Calculated properties

Formula, Symmetry, System, Theory, Remark, A_iso(²⁹Si) [MHz], A_dip(²⁹Si) (A∥ = A_iso + 2A_dip) [MHz]
diamond cubic Si, Fd-3m, "interstitial Nb, charge 0, spin 1/2, about C3v symmetry, nucleus: Si with 4 Si at 2.35 to 2.36 Å, 6.09 Å from the atom with the most spin, mean of 6 alike", HSE06, sensitive to the k-mesh; the isotropic part lacks core polarization, -6.62, -0.49